Computed values

HfO2(001) (monoclinic, clean surface), surface Hf atom (bonded to 4 O, and to O of the adsorbate; 0.8 Å below the adsorbate-free surface's top heavy atom) beside intact adsorbed HCOOH, coverage 0.95 per nm²
functional: r2SCAN ΔSCF on r2SCAN+rVV10 geometries
remark: its lab check passed, but had no case like this; the surface is metastable, as it has a lower form; its calibration, in a metal, may not carry over; at best metastable, as a reacted form is lower; a bond of the surface opens; less sure for a transition metal in a compound
Hf 4f7/2 binding energy (referenced to the vacuum level of the adsorbate-free surface, calibrated to one measured line): 21.96 eV